DFT results

CuCd2(PO4)2 [P-1, triclinic], (100) slab, terminated by half a layer of Cu over O by r2SCAN meta-GGA -> outer atoms move out from slab middle (Cu) -0.92 Å
manganese gallium nitride Mn3GaN [Pm-3m, cubic], (111) slab, terminated by half a layer of N over Mn3Ga by r2SCAN meta-GGA -> outer atoms move out from slab middle (N) -0.19 Å
gadolinium copper oxide Gd2CuO4 [Cmce, orthorhombic], (311) slab, terminated by half a layer of O over 2 O and Gd2O by r2SCAN meta-GGA -> outer atoms move out from slab middle (O) -0.44 Å
magnesium zinc selenide MgZnSe2 [P-4m2, tetragonal], (001) slab, terminated by half a layer of Zn over Se by r2SCAN+rVV10 -> outer atoms move out from slab middle (Zn) -1.21 Å
zirconium platinum germanide ZrPtGe [Pnma, orthorhombic], (001) slab, terminated by Pt over Ge by r2SCAN meta-GGA -> outer atoms move out from slab middle (Pt) -0.26 Å
Ba2ZnSe3 [Pnma], (100) surface, ending in half a plane of Ba over Se by r2SCAN+rVV10 -> outer atoms move out from slab middle (Ba) -0.48 Å
ErZnAsO [P4/nmm, tetragonal], (001) slab, terminated by half a layer of Zn over As by r2SCAN meta-GGA -> outer atoms move out from slab middle (Zn) -0.81 Å
monazite-type SrCrO4, (010) slab, terminated by half a layer of O over O, SrCrO, O, O, SrCrO, O, 2 O and O by r2SCAN meta-GGA -> outer atoms move out from slab middle (O) -0.07 Å